Compound	Space group	Theory	Elastic constant C44 [GPa]	Poisson's ratio (Hill average)	Longitudinal speed of sound in a polycrystal [km/s]	Transverse speed of sound in a polycrystal [km/s]	Elastic Debye temperature [K]
tetragonal BaLu2PdO5	P4/mbm	SevenNet-0 (machine-learned potential)	64.21	0.315	5.059	2.631	367.3
hexagonal V2CTe	P6_3/mmc	PET-MAD-S 1.6 (machine-learned potential)	69.33	0.298	5.918	3.173	438.1